First-principles data

compound; system; theory; remark; result
substitutional C_O in the TiN(001)-electrode/a-HfO2/TiN(001)-electrode stack; in amorphous HfO2, 8.3 Å from the outermost electrode layer at interface 1, site with 3 Hf nearest neighbours, areal density 8.6×10¹³ cm⁻²; HSE06; "one site in one model; includes a wider rearrangement of the stack; a lone defect's would differ; not checked against measurements"; formation energy at the electrode's Fermi level (against graphite and O2 molecules) 6.05 eV
interstitial F in a stack of amorphous HfO2 and amorphous SiO2 between TiN(001) electrodes with 1.7 more O per nm²; 11.1 Å from the electrode's outer plane at interface 1 (with the amorphous HfO2) and 1.1 Å from the boundary between the oxides, in the amorphous HfO2, 8.6×10¹³ per cm²; HSE06; "one site in one model; includes a wider rearrangement of the stack; only one void was searched; not checked against measurements"; formation energy at the electrode's Fermi level (against F2 molecules) -3.96 eV